formula  space group  system  functional  result
tetragonal SnHgAgCuS4  I-4, no. 82  (001) plane strained biaxially by +2.25%  hybrid DFT (HSE06)  calculated bandgap energy 0.76 eV
hexagonal Ni3SbSn2  P6/mmm, no. 191  -  DFT (PBEsol)  C33 215.1 GPa; C44 61.50 GPa; unscreened plasma energy averaged over polarisation directions 5.130 eV; bare in-plane plasma frequency ωp,ab 4.544 eV; ωp ∥ c 6.138 eV; orientationally averaged ρλ figure of merit 10.28 10⁻¹⁶ Ω m²